{"compound": "interstitial O2 in amorphous InGaZnO_x (In:Ga:Zn = 5:1:3)", "system": "at a site beside a void where it rests at charge -1 as a superoxide ion, with O bonded to In at 2.46 Å, and O bonded to Zn at 2.09 Å, Zn at 2.16 Å, Fermi level at the conduction band minimum, against O2 gas", "method": "HISS", "remark": "a learned potential made the glass; not checked against measurements, and a related check on crystals missed; without dispersion; one site in one model", "defect formation energy, q = -1 [eV]": -0.07, "defect formation energy, q = -2 [eV]": -0.63}
{"compound": "N on O's site in amorphous In-Ga-Zn oxide (In:Ga:Zn = 3:1:1)", "system": "at an O site originally bonded to In at 2.09 Å, In at 2.12 Å, In at 2.15 Å", "method": "HISS", "remark": "a learned potential made the glass; not checked against measurements, and a related check on crystals missed; a single hole may be bound too weakly; one site in one model", "charge-state transition level (+1/0) under the CBM [eV]": 1.31, "charge-state transition level (0/-1) under the CBM [eV]": 0.18, "charge-state transition level (+1/0) referenced to the VBM [eV]": 1.92, "charge-state transition level (0/-1) referenced to the VBM [eV]": 3.05}